{"compound": "BaVN2", "space_group": "Cmce, no. 64", "method": "r2SCAN meta-GGA", "total magnetic moment per atom [μ_B/atom]": 0.00}
{"compound": "ThMg2Si2", "space_group": "P4/mmm", "method": "the RPA on the volume (on r2SCAN's orbitals)", "V0 (RPA) [Å3/atom]": 20.38}
{"compound": "SrPd2Ge2", "space_group": "I4/mmm, no. 139", "system": "(102) slab", "method": "r2SCAN meta-GGA", "specific surface energy [J m⁻²]": 0.91}
{"compound": "AgHg2InSe4", "space_group": "I-42m", "method": "r2SCAN+rVV10", "formation energy [eV per atom]": -0.36}
{"compound": "LaRu2Si", "space_group": "Cmcm, no. 63", "method": "r2SCAN meta-GGA", "remark": "the crystal is unstable", "ΔE for La(s) release [eV per La atom]": 0.36}
{"compound": "ScCo2B2", "space_group": "I4/mmm", "method": "r2SCAN meta-GGA", "density [g cm⁻³]": 6.07, "atomization energy per atom [eV per atom]": 5.73, "total DOS at the Fermi energy [per eV per atom]": 0.363}
{"compound": "SrBe3O4", "space_group": "P-62c, no. 190", "method": "r2SCAN meta-GGA", "bulk elastic modulus [GPa]": 148}
{"compound": "RbCuZrS3", "space_group": "Cmcm, no. 63", "system": "(010) slab", "method": "r2SCAN meta-GGA", "specific surface energy [J m⁻²]": 0.44}